When the decomposition of adsorbed SiI to I and Si adatoms over cobalt/silicon-terminated CoSi2(110) is calculated with rev-vdW-DF2 (remark: this method missed its lab check), the barrier height from the adsorbed reactant to the transition state is 0.39 eV. When the reaction H2O* → OH* + H* on Al/Rh-terminated RhAl(110) precovered with 3.0 AlCl per nm² (1.01 nm² cell) is calculated with r2SCAN+rVV10//rev-vdW-DF2 (remark: the same calculation in rev-vdW-DF2 missed its lab check on clean surfaces' barriers; the search may have missed a lower arrangement of the layer), the barrier height from the adsorbed reactant to the transition state is 0.68 eV, the reverse reaction barrier with respect to separately adsorbed products is 1.28 eV and the transition-state energy relative to that on the clean surface, both referenced to the gas phase is -0.11 eV. When the reaction Si2Cl6* → 2 SiCl3* on Si-terminated PtSi(011) (axes b < a < c) precovered with 3.8 CH2CHCH2 per nm² (cell cross-section 1.58 nm^2) is calculated with optB88-vdW//rev-vdW-DF2 (remark: the same calculation in rev-vdW-DF2 missed its lab check on clean surfaces' barriers; the barrier may be too low, as DFT didn't follow the whole path; DFT didn't follow the whole path), the barrier height from the adsorbed reactant to the transition state is 1.13 eV and the transition-state energy relative to the gas-phase reactant is 0.27 eV. We ran rev-vdW-DF2 on the dissociation of adsorbed Si2H6 to adsorbed SiH3SiH2 and H on Ir(211) with 1.6 preadsorbed acetylacetonate ligands per nm² (1.82 nm² cell, acac: acetylacetonate) (remark: this method missed its lab check on clean surfaces' barriers; it may split as it lands; the layer has a lower arrangement that the search missed; the search may have missed a lower arrangement of the layer; the saddle is mainly another motion than the bond's breaking; a reactant or product has no intact minimum) and found that its barrier height from the adsorbed reactant to the transition state is 0.04 eV. We ran rev-vdW-DF2 on CH3CH(CH3)OH(a) → CH3CH(CH3)O(a) + H(a) on the Mo(110) surface with a preadsorbed bromine density of 5.3 atoms/nm² (cell cross-section 1.12 nm^2) (remark: this method missed its lab check on clean surfaces' barriers; the layer rearranges into a higher form than its reference, and a lower one may exist) and found that its barrier height from the adsorbed reactant to the transition state is 0.45 eV. We ran optB88-vdW//rev-vdW-DF2 on Si2H6(a) → SiH3SiH2(a) + H(a) on the Ru(10-15) surface with a preadsorbed silicon density of 5.9 atoms/nm² (cell cross-section 1.35 nm^2) (remark: the same calculation in rev-vdW-DF2 missed its lab check on clean surfaces' barriers; an adsorbate has partly split; an adsorbed state may be short-lived; it may split as it lands) and found that its barrier height from the adsorbed reactant to the transition state is 0.03 eV. We ran r2SCAN+rVV10//rev-vdW-DF2 on the splitting of surface-bound SiH3Cl into surface-bound SiH2Cl and H on the Co/Si-terminated (100) face of CoSi already carrying 8.5 adsorbed chlorine atoms per square nanometer (cell cross-section 1.17 nm^2) (remark: the same calculation in rev-vdW-DF2 missed its lab check on clean surfaces' barriers; the surface itself rearranges; an adsorbed state may be short-lived; the slab's lower magnetic state isn't used) and found that its barrier height from the adsorbed reactant to the transition state is 0.71 eV. When the reaction Mo(HI)(NH)I* → Mo(NH)I* + HI* on Mo/N-terminated β-Mo2N(001) is calculated with rev-vdW-DF2 (remark: this method missed its lab check; the program warned about an electronic state), the barrier height from the adsorbed reactant to the transition state is 0.05 eV. When the dissociation of adsorbed HCOOH into adsorbed COOH and H on Rh(211) at an EtCp precoverage of 1.7 nm⁻² (cell cross-section 1.78 nm^2) is calculated with RPBE//rev-vdW-DF2, the barrier height from the adsorbed reactant to the transition state is 0.19 eV and the reverse reaction barrier with respect to separately adsorbed products is 0.88 eV. We ran optB88-vdW//rev-vdW-DF2 on CHCN(ads) → CH(ads) + CN(ads) on mixed-terminated (Al/Ru) RuAl(110) (remark: the same calculation in rev-vdW-DF2 missed its lab check) and found that its barrier height from the adsorbed reactant to the transition state is 0.50 eV. We ran optB88-vdW//rev-vdW-DF2 on AlH(CH3)2(ad) → Al(CH3)2(ad) + H(ad) on Al/Ir-terminated IrAl(110) precovered with CH3 at 7.8 × 10¹⁴ cm⁻² (cell cross-section 1.02 nm^2) (remark: the same calculation in rev-vdW-DF2 missed its lab check on clean surfaces' barriers; an adsorbed state may be short-lived; the surface itself rearranges; the layer rearranges into a higher form than its reference, and a lower one may exist) and found that its barrier height from the adsorbed reactant to the transition state is 1.07 eV and its reverse reaction barrier with respect to separately adsorbed products is 1.34 eV. When the elementary step CH2CCHNCH2* → CH2CCHNCH* + H* on the Al/Cu-terminated θ-CuAl2(101) surface is calculated with RPBE//rev-vdW-DF2, the barrier height from the adsorbed reactant to the transition state is 1.17 eV and the transition-state energy relative to the gas-phase reactant is -0.27 eV. When the reaction CHC* → C2* + H* on Ru/Si-terminated CsCl-type RuSi(110) precovered with 14.4 Si per nm² (cell cross-section 0.97 nm^2) is calculated with RPBE//rev-vdW-DF2 (remark: an adsorbed state may be short-lived; the barrier may be too high, as the path starts above the reactants' lowest state; the surface itself rearranges), the barrier height from the adsorbed reactant to the transition state is 1.95 eV. When the reaction AlH(CH3)2* → Al(CH3)2* + H* on Al/Ni-terminated NiAl(110) precovered with 7.5 Cl per nm² (0.94 nm² cell) is calculated with optB88-vdW//rev-vdW-DF2 (remark: the same calculation in rev-vdW-DF2 missed its lab check on clean surfaces' barriers; the layer rearranges into a higher form than its reference, and a lower one may exist; the saddle has no imaginary mode on a rigid slab; the saddle is mainly another motion than the bond's breaking), the barrier height from the adsorbed reactant to the transition state is 0.12 eV and the reverse reaction barrier with respect to separately adsorbed products is 0.33 eV. We ran RPBE//rev-vdW-DF2 on the reaction Ti(N(CH3)2)2(Cp)* → Ti(N(CH3)2)2* + (Cp)* on Si/Ti-terminated C54-TiSi2(131) (axes a < b < c) and found that its barrier height from the adsorbed reactant to the transition state is 2.11 eV. We ran RPBE//rev-vdW-DF2 on Al(CH3)3* → Al(CH3)2* + CH3* on Al-terminated Al3Ta(110) with 17.2 preadsorbed Al atoms/nm² (cell cross-section 1.4 nm^2) (remark: the surface itself rearranges) and found that its barrier height from the adsorbed reactant to the transition state is 0.25 eV, its reverse reaction barrier with respect to separately adsorbed products is 0.30 eV and its transition-state energy relative to the gas-phase reactant is 0.28 eV. We ran rev-vdW-DF2 on SiCl4* → SiCl3* + Cl* on Si-terminated NbSi2(10-12) with 9.1 Cl nm⁻² preadsorbed (cell cross-section 1.53 nm^2) (remark: this method missed its lab check on clean surfaces' barriers; the surface itself rearranges; the layer rearranges into a lower form than its reference; the layer has a lower arrangement that the search missed; the barrier may be too high, as the path starts above the reactants' lowest state; counts from the reactant's rearranged layer; the top may be too high, as its layer is in a higher form than the reactant's; the search may have missed a lower arrangement of the layer; may include a further rebuilding of the surface; the barrier may be too low, as DFT didn't follow the whole path) and found that its barrier height from the adsorbed reactant to the transition state is 2.15 eV. We ran optB88-vdW//rev-vdW-DF2 on the elementary step C2H5* → CH3CH* + H* on D0₂₃-type ZrAl3(110) with Al termination (remark: the same calculation in rev-vdW-DF2 missed its lab check) and found that its barrier height from the adsorbed reactant to the transition state is 1.31 eV. When the dissociation of adsorbed BH into adsorbed B and H on Pt(111) is calculated with optB88-vdW//rev-vdW-DF2 (remark: the same calculation in rev-vdW-DF2 missed its lab check), the barrier height from the adsorbed reactant to the transition state is 0.67 eV. We ran optB88-vdW//rev-vdW-DF2 on OH* → H* + O* bond scission on Si-terminated Mo3Si (110) pre-covered with 17.7 O nm⁻² (cell cross-section 1.35 nm^2) (remark: the same calculation in rev-vdW-DF2 missed its lab check on clean surfaces' barriers; the surface itself rearranges; the layer rearranges into a lower form than its reference; the layer has a lower arrangement that the search missed; the barrier may be too high, as the path starts above the reactants' lowest state; counts from the reactant's rearranged layer; the top may be too high, as its layer is in a higher form than the reactant's; may include a further rebuilding of the surface) and found that its barrier height from the adsorbed reactant to the transition state is 2.83 eV. We ran r2SCAN+rVV10//rev-vdW-DF2 on SiCl4* → SiCl3* + Cl* on Ni/Si-terminated NiSi(111) with 1.9 (EtCp) per nm² already adsorbed (cell cross-section 1.54 nm^2) (remark: the same calculation in rev-vdW-DF2 missed its lab check on clean surfaces' barriers) and found that its barrier height from the adsorbed reactant to the transition state is 0.61 eV and its transition-state energy relative to the gas-phase reactant is 0.14 eV. When the reaction AlFI* → AlI* + F* on Al-terminated Ni2Al3(10-11) is calculated with rev-vdW-DF2 (remark: this method missed its lab check), the barrier height from the adsorbed reactant to the transition state is 0.37 eV. We ran r2SCAN+rVV10//rev-vdW-DF2 on the Si2Cl6* → 2 SiCl3* reaction on silicon-terminated tetragonal MoSi2(112) precovered with 4.8 iodine atoms per nm² (cell cross-section 1.24 nm^2) (remark: the same calculation in rev-vdW-DF2 missed its lab check on clean surfaces' barriers; the barrier may be too high, as the path starts above the reactants' lowest state; the surface itself rearranges; the layer rearranges into a higher form than its reference, and a lower one may exist) and found that its barrier height from the adsorbed reactant to the transition state is 2.89 eV and its transition-state energy relative to the gas-phase reactant is 2.46 eV. When the reaction AlH2(EtCp)* → AlH(EtCp)* + H* on Al/Co-terminated CoAl(110) is calculated with optB88-vdW//rev-vdW-DF2 (remark: the same calculation in rev-vdW-DF2 missed its lab check; an adsorbate's ring lies on the surface, and has nearly left its metal), the barrier height from the adsorbed reactant to the transition state is 0.06 eV. We ran optB88-vdW//rev-vdW-DF2 on the reaction HBr* → Br* + H* on Sc/Si-terminated ScSi(010) (axes c < a < b) (remark: the same calculation in rev-vdW-DF2 missed its lab check; the saddle is mainly another motion than the bond's breaking) and found that its barrier height from the adsorbed reactant to the transition state is 0.03 eV and its transition-state energy relative to the gas-phase reactant is -0.47 eV. When Hf(HBr)(NH2)Br2(ads) → Hf(NH2)Br2(ads) + HBr(ads) on mixed-terminated (Hf/N) HfN(100) is calculated with optB88-vdW//rev-vdW-DF2 (remark: the same calculation in rev-vdW-DF2 missed its lab check; a structure isn't fully relaxed; a bond is so stretched that an adsorbate may be little more than its pieces; freeing the products takes more than this barrier; the barrier may be far too high, as the path may not begin at the reactant's lowest pose; only an estimate, as no saddle converged; a reactant or product has no intact minimum), the barrier height from the adsorbed reactant to the transition state is 0.43 eV. When the elementary step CHNH(ad) → CH(ad) + NH(ad) on HfSi(210) terminated by Si atoms (axis order b < c < a) is calculated with rev-vdW-DF2 (remark: this method missed its lab check), the barrier height from the adsorbed reactant to the transition state is 1.01 eV.